Computed values

Q: What does DFT (PBEsol) give for In6AlN5Sb2 (R3m)?
A: The electronic DOS in a window of about ±0.4 eV centered on the Fermi energy is 0.210 states/eV per atom.

Task: estimate the TASK result for Ba4YSbS8 (Cmmm).
Answer: theoretical band gap Eg 1.03 eV

Task: estimate the PET-OMat-S (machine-learned potential) result for Sn7Ge4Pb (P3m1).
Answer: wavenumber of the lowest-lying optical phonon at the Brillouin zone centre (negative if imaginary) 22.31 1/cm

Task: estimate the DFT (PBEsol) result for InZrN2 (No. 123).
Answer: B0 200 GPa

Q: What does DFT (PBEsol) give for RbAlP (C2/m)?
A: The me* is 0.42 m₀.

Q: What does G0W0+BSE give for Sr2ZrPbO6 (No. 146)?
A: The 589 nm refractive index with excitonic contributions included is 2.258.

Task: estimate the PET-OMAD-S+D3(BJ) (machine-learned potential) result for AlPSnS (No. 156).
Answer: elastic constant C44 24.33 GPa and Poisson's ratio (Hill) 0.242

Q: What does DFT (r2SCAN) give for orthorhombic Ba2In2O5 (biaxially strained by +0.5% in the (001) plane)?
A: The energy difference ΔE with respect to the unstrained lattice is 0.390 meV/atom and the mean in-plane stress (negative in compression) is 0.942 GPa.

Q: What does LAK give for Li2AgF3 (No. 164) (P = 6 GPa)?
A: The hole effective mass mh* harmonically averaged over directions is 2.701 m₀ and the 50th-percentile optical transition energy is 11.01 eV.

Q: What does WC give for Cd4PbS5 (No. 160)?
A: The theoretical band gap Eg is 1.27 eV.

Task: estimate the MS-PBEl result for Zr2GeBiTe2 (No. 115).
Answer: reflectivity at 589 nm 49.45 %, n(589 nm) 4.008, Im(ñ) at 589 nm 2.576, n(193 nm) 1.185 and Im(ñ) at 193 nm 2.351

Q: What does DFT (r2SCAN) give for RaSr2PdO5 (No. 71) (uniaxial strain ∥ [010]: -0.8%)?
A: The volume is 15.6 Å³ per atom.

Q: What does PET-OMAD-S (machine-learned potential) give for Ru2AgCu4 (R3m) (+2.25% biaxial strain in the (0001) plane)?
A: The energy difference ΔE with respect to the unstrained lattice is 14.50 meV/atom and the mean in-plane stress (negative in compression) is 7.572 GPa.

Q: What does PET-OMat-S (machine-learned potential) give for Sr2CuO2Cl2 (No. 139) ([110] axis strained by +3%, remaining dimensions unchanged)?
A: The energy difference ΔE with respect to the unstrained lattice is 7.344 meV/atom and the uniaxial tensile stress (negative in compression) is 4.131 GPa.

Q: What does AM05 give for BaZrSn2O7 (C2) (remark: doubtful: it includes the strain energy of another functional's geometry)?
A: The ΔHf is -2.21 eV/atom.

Task: estimate the hybrid DFT (HSE06) result for PdNiSn (P4/nmm).
Answer: ΔHf -0.45 eV/atom